Calculated properties

HISS gives Cd₂Zn₃SSe₄ (space group R3m, #160) a bulk modulus B of 63 GPa.

SevenNet-0 (machine-learned potential) predicts that Lu₃Cu₂AgO₆ (space group C2/m, #12) has a bulk modulus B of 113 GPa.

HISS predicts that Sn6SiO8 (space group F-43m) has a bulk modulus B of 46 GPa.

GGA-PBEsol predicts that CrPdFeNi₃ (space group R3m, #160) (remark: not the ground state) has a bulk modulus B of 180 GPa.